First-principles data

uncovered RuO₂(110) surface, reaction H2O → OH* + H* (dissociative adsorption), 1.18 nm² slab cell by r²SCAN+rVV10 (remark: r2SCAN+rVV10's magnetism here may be an artefact) → net Bader charge of the reacting Ru atom at the saddle point 1.84 e, net Bader charge of the reacting H atom at the saddle point 0.63 e